DFT results

Task: estimate the r2SCAN+rVV10 result for Ca₃Lu₄O₉ (R3).
Answer: B0 137 GPa

Task: estimate the DFT-r2SCAN result for Ca₃O₁₂Sn₄Sr (Pm).
Answer: B0 165 GPa

Q: What does DFT-r2SCAN give for DyTl₃ (Pm3̄m)?
A: The B0 is 56 GPa.

Task: estimate the DFT-r2SCAN result for FeO₆Sb₂ (P4₂/mnm).
Answer: B0 191 GPa